DFT results

Compound	Symmetry	System	Functional	Remark	Result
Ti6ZnTe2	P-62m	-	r²SCAN+rVV10+SOC	-	density of states within about 0.2 eV of the Fermi energy 0.674 states/eV per atom
ordered HgSi0.75Ge0.25S	Cm	-	r²SCAN	-	excess enthalpy over a mechanical mixture of Pmn21 HgGeS and Pmn21 HgSiS -1.710 meV per atom
WTa3HfC5	I4mm	-	PBEsol	without LO-TO splitting	highest-frequency Γ mode without LO–TO splitting 681 cm-1
Ni7Pt3	Pmm2	(1 1 0) face, film 6.3 angstroms in thickness	PBEsol	-	WF 5.37 eV
YSc3Ni4	R-3m	neutral Sc-on-Ni antisite (11-fold site), 32-atom cell	r²SCAN	-	mean outward relaxation of the nearest neighbours around the defect 0.092 Å; largest displacement magnitude among host-lattice atoms 0.335 Å
Ga4In3PAs6	Cm	-	r²SCAN	-	E_f -0.41 eV atom⁻¹
Sc7NiBr12	R-3	neutral Ni-on-Sc antisite (next to 6 Br), 40-atom cell	r²SCAN	-	M_tot per cell 1 μ_B; maximum local spin moment 1.299 μ_B
NiCoZr2Sb2	I-42d	(1 1 0) face, film 4.3 angstroms in thickness	r²SCAN	-	calculated band gap 0.00 eV
Cs2PSe5	P-1	Si-on-P substitution, sublattice concentration 1/4	HSE06	-	calculated maximum gap around the Fermi energy 2.456 eV; calculated E_LUMO − E_HOMO 0.000 eV
AlWO4	C2/m	Mo-on-Al substitution, sublattice concentration 1/8	optB86b-vdW	-	M_tot per cell 3.004 μ_B; maximum local spin moment 2.034 μ_B
Nb3TeI7	P3m1	free-standing 2D crystal, number of layers: 2	rVV10	-	cleaving energy 0.40 J/m²
Ir4Cr	-	(110)-cut slab, approx. thickness: 8 Å, orientation: {210} (parent cubic basis), substitution: Co for outermost Ir	PBEsol+SOC	-	net magnetization 0.41 Bohr magnetons per atom
V2NbTa2C5	I4/mmm	(110) surface, 4.3 Å film	PET-OMat-S (machine-learned potential)	-	surface energy per unit area 1.34 J/m²
RuTaHf2	P4/mmm	(1 1 0) face, film 6.8 angstroms in thickness	MS1	-	WF 4.17 eV
zinc sulfide (ZnS)	P3m1	Ta-on-Zn substitution (site 2 of 8), sublattice concentration 1/24	MS0	doubtful: the moment doesn't fit the electron count, so bands are partly filled on this k-mesh	M_tot per cell 2.875 μ_B; maximum local spin moment 1.556 μ_B
ScCo4Sb2	P42/mnm	(100) surface, 10.9 Å film	LDA	-	net magnetization 0.74 Bohr magnetons per atom
InPtTh	P-62m	neutral Th vacancy, 27-atom host supercell	r²SCAN	-	mean outward relaxation of the nearest neighbours around the defect -0.015 Å; largest displacement magnitude among host-lattice atoms 0.260 Å
MgHfTi2C	P4/mmm	neutral Hf vacancy, 30-atom cell, from the pure elements	r²SCAN	-	formation enthalpy 3.65 eV
SrAs	Immm	(1 0 0) face, film 13.7 angstroms in thickness	r²SCAN	-	mean nearest-neighbor separation 2.787 Å; vertical distance between the film's topmost and bottommost nuclei 11.39 Å; minimum distance between any two atoms 2.454 Å
A15 niobium-tin	Pm-3n	vanadium-on-Sn substitution, sublattice concentration 1/8	rev-vdW-DF2	doubtful: it includes the strain energy of another functional's geometry	energy of substitution 0.01 eV
AuKSe	Cmcm	-	HSEsol	-	calculated band gap 2.68 eV
V3CaSb4	Fmmm	Nb-on-vanadium substitution (site 1 of 2), sublattice concentration 1/12	WC	-	density of states within about 0.4 eV of the Fermi energy 0.799 states/eV per atom
ordered In0.75Ga0.25As	Pm	P-on-As substitution (site 4 of 4), sublattice concentration 1/16	PBEsol	-	energy of substitution -0.04 eV
ordered HfSe1.25Te0.75	Pm	neutral interstitial H atom, 24-atom host supercell	r²SCAN+D3(BJ)	-	largest displacement magnitude among host-lattice atoms 0.278 Å
PdFe3Ti4	P4/mmm	neutral Pd vacancy, 32-atom host supercell	PBEsol	-	density of states within about 0.4 eV of the Fermi energy 0.848 states/eV per atom; M_tot per cell 0.000 μ_B; maximum local spin moment 0.000 μ_B
SrAg4	I4/mmm	neutral Ag vacancy (8-fold site), 25-atom cell, Ag-rich	PBEsol	-	formation enthalpy 0.46 eV
VZr2Se6	R-3	free-standing 2D crystal, number of layers: 2	HSE06+D3(BJ)	-	net magnetization 0.11 Bohr magnetons per atom
Co2La	P6/mmm	(11-20) face, film 9.7 angstroms in thickness	AM05	-	net magnetization 0.60 Bohr magnetons per atom
FeLa2LiO6	R-3	Be-on-Fe substitution, sublattice concentration 1/4	r²SCAN	not the ground state	lattice parameter a 5.457 Å; unit cell dimension c 12.96 Å; average nearest-neighbor distance at the 6-coordinate dopant site 1.862 Å; volumetric strain based on volume per atom -0.270 %
Ba3AgSb2O9	P-3m1	neutral H interstitial, 45-atom cell, from the pure elements	AM05	doubtful: it includes the strain energy of another functional's geometry	formation enthalpy -1.00 eV
tungsten digermanide (WGe2)	I4/mmm	In-on-Ge substitution, sublattice concentration 1/18	PBEsol	-	density of states within about 0.4 eV of the Fermi energy 0.288 states/eV per atom
CuFe2S3	Pnma	Cl substituting for S (next to 2 Cu and 2 Fe), 1 in 12	optB88-vdW	doubtful: the run may have ended in a false, metastable or unconverged electronic or spin state	density of states within about 0.4 eV of the Fermi energy 0.718 states/eV per atom